First-principles data

| formula | case | theory | remark | Ru-O bond length in the transition state (breaking bond) [Å] | magnitude of the TS imaginary frequency with the slab atoms held fixed [cm⁻¹] | Q_ads^TS (Bader, net) [e] | ΔE_ZPE‡ for the forward reaction [eV] |
|---|---|---|---|---|---|---|---|
| reaction RuO(dmpd)* → Ru(dmpd)* + O* on Ru(0001) | dmpd: 2,4-dimethylpentadienyl | rev-vdW-DF2 | the barrier may be far too high, as the path may not begin at the reactant's lowest pose | 2.49 | 19 | -0.99 | 0.00 |